Simulation summary

| Crystal | Space group | Case | Method | Remark | Surface energy σ [J m-2] |
|---|---|---|---|---|---|
| C40 TiSi2(10-11) | P6_222 | - | PBEsol | - | 1.88 |
| monoclinic Cu2GaS3(110) | Cc | - | r²SCAN | - | 0.60 |
| ErPdGa2 | Cmcm | (010) surface | r²SCAN | - | 1.28 |
| cubic CrGa4(111) | Im-3m | no spin | r²SCAN | - | 1.66 |
| rhombohedral Sr4PtO6(12-32) | R-3c | - | r²SCAN | - | 1.19 |
| tetragonal GdRuIn5(001) | P4/mmm | - | r2SCAN+rVV10 | - | 1.18 |
| ScBO3 | C2/c | (30-1) surface | r²SCAN | - | 0.94 |
| ScRh2Cd | Fm-3m | (111) surface | r²SCAN | - | 1.89 |
| rhombohedral Sc4AgZn3(10-10) | R-3m | - | r²SCAN | - | 1.49 |
| tetragonal Zr8C4O(201) | P-4m2 | - | r²SCAN | - | 1.87 |
| stannite CuZn2GaSe4(001) | - | - | r2SCAN+rVV10 | - | 0.71 |
| tetragonal SrTiO3 | I4/mcm | (112) surface | r²SCAN | - | 1.29 |
| tetragonal ErRhP(112) | I4_1md | - | r²SCAN | - | 1.35 |
| orthorhombic Tm3Ir2Si3(010) | Cmcm | - | r²SCAN | - | 1.25 |
| orthorhombic Nd11Ir4In9(110) | Cmmm | - | r²SCAN | - | 0.92 |
| U2CoAl4Ge2 | I4/mmm | (001) surface | r²SCAN | - | 1.12 |
| L12 Pd3Au(100) | - | - | r²SCAN | - | 1.63 |
| tetragonal Ba3SiO5(112) | I4/mcm | - | r2SCAN+rVV10 | may be polar | 1.65 |
| monoclinic Lu15BiO16Se8(120) | Cm | - | r²SCAN | - | 0.73 |
| Ti2NbSi | P42/n | (310) surface | r²SCAN | - | 2.35 |
| orthorhombic SrRhSi2(111) | Cmcm | - | r²SCAN | - | 1.04 |
| tetragonal Ru2TaGe(102) | I4/mmm | - | r2SCAN+rVV10 | - | 2.03 |
| tetragonal In3GaSb4(110) | I-42m | - | r2SCAN+rVV10 | - | 0.58 |
| tetragonal CaPd4P3(102) | P4/mmm | - | r²SCAN | - | 0.80 |